* Al1 Ga2 N3 [Imm2]: r2SCAN formation energy -0.97 eV/atom
* As1 S4 Sc1 [P-1]: r2SCAN+rVV10 cell volume per atom 22.8 A^3/atom
* Ca3Al2Ge2 [Immm]: r2SCAN crystallographic density Dx 3.05 g cm⁻³, decomposition energy ΔEd (compound minus competing phases) -12 meV per atom, E_coh 3.64 eV/atom, electronic DOS g(EF) 0.25 per eV per atom
* C3 Si2 Ti5 [R-3m]: r2SCAN formation energy -0.90 eV/atom
* Cs2 F7 K1 Mg2 (001) surface [I4/mmm]: r2SCAN γ_surf 0.09 J m⁻²
* Fe1 S8 Ti4 (20-1) surface [C2/m]: r2SCAN γ_surf 0.37 J m⁻²
* As2 S2 Te1 [C2/m]: r2SCAN+rVV10 cell volume per atom 24.7 A^3/atom
* Hf1 N6 Zr5 (21-30) surface [P6_3/mcm]: PBEsol E_vac − EF 3.06 eV